[GGA-PBEsol] B1 yttrium monosulphide: e-ph-limited resistivity at 300 K, minimised over current direction = 18.86 uOhm cm, electrical resistivity anisotropy ratio (max/min) = 1.00, electrical resistivity of a square nanowire 8 nm wide at 300 K = 27.4 uOhm cm
[GGA-PBEsol] tetragonal Sc2TcAg2 [I4/mmm, no. 139]: e-ph-limited resistivity at 300 K, minimised over current direction = 11.64 uOhm cm, electrical resistivity anisotropy ratio (max/min) = 3.97, phonon contribution to the electrical resistivity at 77 K (Ziman formula) = 3.75 uOhm cm, phonon-limited temperature coefficient of resistivity α (300 K) = 0.36 % per K, electron mean free time in the Drude model at 300 K = 11.3 fs, ħω_p (PBEsol) = 4.32 eV
[GGA-PBEsol] trigonal NaY2Po3 [P-3m1, no. 164]: e-ph-limited resistivity at 300 K, minimised over current direction = 52.31 uOhm cm, electrical resistivity anisotropy ratio (max/min) = 7.37, phonon contribution to the electrical resistivity at 77 K (Ziman formula) = 16.00 uOhm cm, phonon-limited temperature coefficient of resistivity α (300 K) = 0.34 % per K, electron mean free time in the Drude model at 300 K = 8.3 fs, ħω_p (PBEsol) = 2.84 eV
[GGA-PBEsol] tetragonal LaBiTe [P4/nmm, no. 129]: e-ph-limited resistivity at 300 K, minimised over current direction = 16.46 uOhm cm, electrical resistivity anisotropy ratio (max/min) = 5.08
[GGA-PBEsol] hexagonal SrPd3Zn2 [P6/mmm, no. 191]: e-ph-limited resistivity at 300 K, minimised over current direction = 3.43 uOhm cm, electrical resistivity anisotropy ratio (max/min) = 4.91, phonon contribution to the electrical resistivity at 77 K (Ziman formula) = 1.35 uOhm cm, phonon-limited temperature coefficient of resistivity α (300 K) = 0.352 % per K, electron mean free time in the Drude model at 300 K = 25.6 fs, ħω_p (PBEsol) = 5.11 eV
[GGA-PBEsol] tetragonal Au2Be [I4/mmm, no. 139]: e-ph-limited resistivity at 300 K, minimised over current direction = 6.77 uOhm cm, electrical resistivity anisotropy ratio (max/min) = 1.04, phonon contribution to the electrical resistivity at 77 K (Ziman formula) = 1.29 uOhm cm, phonon-limited temperature coefficient of resistivity α (300 K) = 0.36 % per K, electron mean free time in the Drude model at 300 K = 9.9 fs, ħω_p (PBEsol) = 8.50 eV
[GGA-PBEsol] rock salt lutetium monobismuthide [Fm-3m, no. 225]: e-ph-limited resistivity at 300 K, minimised over current direction = 20.25 uOhm cm, electrical resistivity anisotropy ratio (max/min) = 1.00, phonon contribution to the electrical resistivity at 77 K (Ziman formula) = 4.05 uOhm cm, phonon-limited temperature coefficient of resistivity α (300 K) = 0.35 % per K, electron mean free time in the Drude model at 300 K = 30.7 fs, ħω_p (PBEsol) = 2.81 eV
[r²SCAN] CeRuPN [P4/nmm]: e-ph-limited resistivity at 300 K, minimised over current direction = 25.04 uOhm cm
[r²SCAN] trigonal Li2Pt [P-3m1, no. 164]: e-ph-limited resistivity at 300 K, minimised over current direction = 2.78 uOhm cm, electrical resistivity anisotropy ratio (max/min) = 5.49, r2SCAN electron-phonon resistivity at 77 K in the Ziman approximation = 1.07 uOhm cm, r2SCAN phonon-limited TCR at 300 K = 0.37 % per K, Drude relaxation time at 300 K (r2SCAN) = 23.0 fs, intraband plasma energy at the r2SCAN level = 5.90 eV
[GGA-PBEsol] C15 ZrFe2 [Fd-3m, no. 227]: e-ph-limited resistivity at 300 K, minimised over current direction = 25.84 uOhm cm, mean spin polarisation of the phonon-limited current = 38 %, abs(mean current spin polarization), e–ph scattering only = 38 %, phonon-limited current spin polarization P, maximized over direction = 38 %
[GGA-PBEsol] tetragonal LuMgPdIn4 [P4/mmm, no. 123]: e-ph-limited resistivity at 300 K, minimised over current direction = 10.46 uOhm cm, electrical resistivity anisotropy ratio (max/min) = 1.69, phonon contribution to the electrical resistivity at 77 K (Ziman formula) = 2.40 uOhm cm, phonon-limited temperature coefficient of resistivity α (300 K) = 0.35 % per K, electron mean free time in the Drude model at 300 K = 14.3 fs, ħω_p (PBEsol) = 5.31 eV
[GGA-PBEsol] C15 NaPt2 [Fd-3m]: e-ph-limited resistivity at 300 K, minimised over current direction = 11.58 uOhm cm, electrical resistivity anisotropy ratio (max/min) = 1.00, phonon contribution to the electrical resistivity at 77 K (Ziman formula) = 2.24 uOhm cm, phonon-limited temperature coefficient of resistivity α (300 K) = 0.35 % per K, electron mean free time in the Drude model at 300 K = 14.6 fs, ħω_p (PBEsol) = 5.39 eV
[GGA-PBEsol] cubic VSi [P213, no. 198]: e-ph-limited resistivity at 300 K, minimised over current direction = 27.10 uOhm cm, electrical resistivity anisotropy ratio (max/min) = 1.00, electrical resistivity of a square nanowire 8 nm wide at 300 K = 48.0 uOhm cm
[GGA-PBEsol] tetragonal Ta5Mo2Re [P4/mmm, no. 123]: e-ph-limited resistivity at 300 K, minimised over current direction = 5.18 uOhm cm, electrical resistivity anisotropy ratio (max/min) = 2.37, electrical resistivity of a square nanowire 8 nm wide at 300 K = 13.4 uOhm cm
[r²SCAN] orthorhombic Pt2InSb [Pmma, no. 51]: e-ph-limited resistivity at 300 K, minimised over current direction = 8.48 uOhm cm, electrical resistivity anisotropy ratio (max/min) = 2.14, r2SCAN electron-phonon resistivity at 77 K in the Ziman approximation = 2.52 uOhm cm, r2SCAN phonon-limited TCR at 300 K = 0.345 % per K, Drude relaxation time at 300 K (r2SCAN) = 12.0 fs, intraband plasma energy at the r2SCAN level = 5.78 eV
[GGA-PBEsol] hexagonal SrPtAs [P63/mmc, no. 194]: e-ph-limited resistivity at 300 K, minimised over current direction = 35.21 uOhm cm, electrical resistivity anisotropy ratio (max/min) = 10.15, phonon contribution to the electrical resistivity at 77 K (Ziman formula) = 10.77 uOhm cm, phonon-limited temperature coefficient of resistivity α (300 K) = 0.34 % per K, electron mean free time in the Drude model at 300 K = 4.4 fs, ħω_p (PBEsol) = 4.72 eV